Simulation summary

Task: estimate the r2SCAN+rVV10 result for CaSbCl$_6$ (#12).
Answer: density of states effective mass of holes 12 m_e, N$_v$ at 300 K 1e+21 per cm³ and separation of the two highest valence bands in the VBM spin channel 1.28 eV

Task: estimate the r2SCAN+rVV10 result for PbC$_{12}$N$_4$H$_{10}$Cl$_2$ (#2).
Answer: density of states effective mass of holes 6.2 m_e, N$_v$ at 300 K 3.8e+20 per cm³ and valence-band separation E$_{v1}$ − E$_{v2}$ 0.22 eV

Task: estimate the r2SCAN+rVV10 result for Zn$_2$(TeO$_3$)Cl$_2$ (#56).
Answer: density of states effective mass of holes 3.6 m_e, N$_v$ at 300 K 1.7e+20 per cm³ and valence-band separation E$_{v1}$ − E$_{v2}$ 0.00 eV

Task: estimate the r2SCAN+rVV10 result for Pb$_2$CdO$_2$BrCl (#8).
Answer: density of states effective mass of holes 1.3 m_e, N$_v$ at 300 K 3.8e+19 per cm³ and valence-band separation E$_{v1}$ − E$_{v2}$ 0.69 eV